First-principles data

crystal  space group  system  functional  remark  result
SrAu2Sn  R-3m  -  SevenNet-0 (machine-learned potential)  without LO-TO splitting  highest phonon wavenumber at q = 0 (without LO–TO splitting) 100 1/cm
Sr2Au3Si (strontium gold silicide)  R-3m, No. 166  -  PBEsol  -  wavenumber of the lowest-lying optical phonon at the Brillouin zone centre (negative if imaginary) 39.49 1/cm
NbSb (niobium antimonide)  P2_13, No. 198  -  PBEsol  -  average volume per atom 19.6 Å3/atom
NbVB2 (niobium vanadium boride)  Pmc2_1, No. 26  -  r2SCAN  -  formation enthalpy -0.83 eV/atom
AsBa4BiHg2Sb2  Pm, No. 6  -  HSE06  -  calculated E_gap 0.37 eV
Mg5Co  P4/mmm  -  r2SCAN  -  density of states within about 0.2 eV of the Fermi energy 0.397 states/eV per atom; unscreened plasma energy averaged over polarisation directions 5.474 eV; Drude plasma frequency for light polarized in the basal plane 5.350 eV; intraband plasma energy for polarisation parallel to the c axis 5.713 eV; ρ × λ (directional average) 13.03 10⁻¹⁶ Ω m²; ρλ figure of merit for basal-plane transport 14.14 10⁻¹⁶ Ω m²
intermetallic InAl2  R-3m, No. 166  -  OFR2  -  calculated E_gap 0.00 eV
tetragonal BaO3Pb  I4/mcm, No. 140  +2% biaxial strain in the (100) plane, other dimensions held  HSE06  -  calculated E_gap 0.31 eV
MgP2Sb2Si2Zn  C2, No. 5  -  PBEsol  -  bulk modulus B0 62 GPa
InGaTe2  P3m1  -2.4% biaxial strain in the (0001) plane  HSEsol  -  calculated E_gap 1.11 eV
inverse perovskite InNSc3  -  -  optB88-vdW  without LO-TO splitting  highest phonon wavenumber at q = 0 (without LO–TO splitting) 468 1/cm
Cl3FPt2Te2  P1, No. 1  -  rVV10  -  density 6.800 g/cm3; mean nearest-neighbour (NN) spacing 2.441 Å; lattice parameter along the a axis 3.979 Å; unit-cell edge length b 6.675 Å; lattice parameter c 7.521 Å; mean nearest-neighbour (NN) separation for chlorine 2.561 Å